Computed values

According to r²SCAN, Na8SeS3 (space group Pm-3m) has a formation energy of -1.28 eV per atom.

According to GGA-PBEsol, ordered Ge0.5Sn0.5Se (space group P4/mmm) has a lowest ω_opt(Γ) (< 0 if imaginary) of -96.63 cm-1.

According to GGA-PBEsol, InGa3P3As (space group Amm2) (under uniaxial strain of +1% in the [001] direction, other dimensions fixed) has a lowest ω_opt(Γ) (< 0 if imaginary) of 57.19 cm-1.

At the r²SCAN+D3(BJ) level, Nb5Pd (space group Cmmm) shows a formation energy of -0.11 eV per atom.

At the GGA-PBEsol level, Pt4NbV3 (space group I4/mmm) (on the lattice of Co4NbV3) (remark: without LO-TO splitting) shows an ω_max(Γ) of 379 cm-1.

According to GGA-PBEsol, Zr2Ni2Sn (space group Cmmm) (remark: without LO-TO splitting) has an ω_max(Γ) of 258 cm-1.

According to r²SCAN-L, Ti3Si (space group Pm-3n) has a DOS near EF (about ±0.2 eV) of 1.506 states/eV per atom.

According to GGA-PBEsol, CaLiYIn (space group F-43m) (remark: without LO-TO splitting) has an ω_max(Γ) of 271 cm-1.

At the rVV10 level, H2HgNCl (space group Pmma) (+1% uniaxial strain along [010], other dimensions held) shows a calculated energy band gap of 2.26 eV.

At the LDA+SOC level, KNaMg2P2 (space group P4mm) shows a formation energy of -0.67 eV per atom.

At the HSE06 level, Ga2Al3P2Sb3 (space group R3m) shows a formation energy of -0.35 eV per atom.

According to r²SCAN, Na4Cd2S2TeSe (space group Cm) has an average high-frequency dielectric constant of 5.105 and a mean long-wavelength refractive index of 2.260.

At the HSE06 level, CaP2 (space group P2_1/m) (remark: doubtful: it relaxed to a cell whose proportions differ from the given one's by over 8%) shows a lowest ω_opt(Γ) (< 0 if imaginary) of 113.2 cm-1.

According to HSE06+D3(BJ), LiHgBr3 (space group C2/m) ((001) in-plane biaxial strain of -0.5%) has a volume of 27.6 Å³/atom.

According to GGA-PBEsol, TaCu3 (space group Fm-3m) has a formation energy of 0.10 eV per atom.

According to vdW-DF-C09, LaNaOSe (space group P4/nmm) has an electron band mass of 0.29 m_e.